{"compound": "NH3 adsorbed on Ru(0001) precovered with 9.8 CO per nm²", "system": "1.02 nm² cell", "method": "optB88-vdW//rev-vdW-DF2", "remark": "the same calculation in rev-vdW-DF2 missed its lab check on clean surfaces", "adsorption energy ΔE_ads (exothermic negative) [eV]": -1.68, "change in E_ads with respect to the pristine surface (positive = less strongly bound) [eV]": -0.52}